r2SCAN gives Ti2Cu3Ru (Cmmm) a Debye temperature (elastic) of 371.8 K.

r2SCAN predicts that elemental tin (P43212) has a Debye temperature (elastic) of 215.4 K. As measured, Sn (I41/amd) has a Debye temperature of 200 K (low-temperature value).

r2SCAN predicts that MgAgScSe3 (Cm) has a Debye temperature (elastic) of 176.3 K.

r2SCAN gives Ta5Mo2 (C2/m) a Debye temperature (elastic) of 298.6 K.